{"compound": "Cs₄NaSn₈TeI₃Cl₁₆", "space_group": "P1", "method": "HSEsol", "E_form [eV per atom]": -1.2}
{"compound": "MoB2S4", "space_group": "P3m1", "method": "G0W0 from r²SCAN", "computed minimum direct gap minus fundamental gap from G0W0, excluding exciton binding [eV]": 0.33}